HISS gives interstitial H near the interface in model 2 of a-SiO2 on a-InGaZnO4 (depth of 3.5 Å in amorphous InGaZnO4 from interface 2, 1 O neighbor(s) in charge state +1, 1 Ga and 1 In neighbor(s) in charge state -1) (remark: one site in one model; one charge is only metastable; the glass itself may hold the carrier; not converged with the cell's size; its depth differs with its charge; the same calculation in HSE06 missed its lab check) an ε(+1/-1) − E_VBM, a-InGaZnO4 of 4.29 eV.
HISS gives Fe_Ga defect near the interface between amorphous Al2O3 and the amorphous InGaZnO4 beneath it (at a depth of 2.3 Å in amorphous InGaZnO4 from interface 1) (remark: one site in one model; the glass itself may hold the carrier; the same calculation in HSE06 missed its lab check) an ε(+2/+1) − E_VBM, a-InGaZnO4 of 0.44 eV.